DFT (PBEsol) run on Na3ErCl6 (space group P21/c), (010) surface, 3.6 Å film finished: electron affinity = 6.62 eV
HSE06 hybrid DFT run on KMnF4 (space group P21/c), (010) surface, 11.5 Å film finished: electron affinity = 3.37 eV
rVV10 run on Mo2S3Se (space group Pmc21), 2D slab, 1L (remark: doubtful) finished: electron affinity = 4.57 eV
DFT (PBEsol) run on BaZnSe2 (001) (space group Pnma), 22.8 Å thick film finished: electron affinity = 3.49 eV
HSE12+SOC run on HfZrPtSe6 (space group Cm), 2D slab, 2-layer-thick film finished: electron affinity = 4.44 eV
DFT (PBEsol) run on ScOBr, 2D slab finished: electron affinity = 3.98 eV
HISS run on SiO2, thin film exposing the (10-11) face, film thickness ~14 Å finished: electron affinity = 3.90 eV
HSE06 hybrid DFT run on SrHN (110) (space group I4mm), 7.9 Å thick film finished: electron affinity = 1.07 eV